DFT results

| crystal | case | theory | remark | result |
|---|---|---|---|---|
| a 6-atom Zn cluster on α-cristobalite SiO2(101) with 4.9 single silanols per nm² | lowest form found, unreacted with the surface | GGA-PBEsol | the same calculation in r2SCAN+rVV10 missed its lab check | E$_{b}$ = [n E$_{adatom}$/slab − E$_{cluster}$/slab − (n − 1) E$_{slab}$]/n 0.37 eV; E$_{form}$ per atom (vs. bulk metal) 1.15 eV; binding energy per atom relative to free atoms (positive = bound) 0.43 eV; reaction energy for dissociation into adsorbed fragments of 4 and 2 atoms 0.48 eV; reaction energy for dissociation into adsorbed fragments of 3 and 3 atoms 1.08 eV |
| tetragonal (P42/nmc) ZrO2 with Y on 12.5% of the cation sites and W on 6.25% of the cation sites | stress-free, one quasi-random Zr26Y4W2O64 cell | r2SCAN+rVV10 | the tetragonal cell is distorted, and is tetragonal only on average | d$_{mean}$(W), bond length 1.865 Å |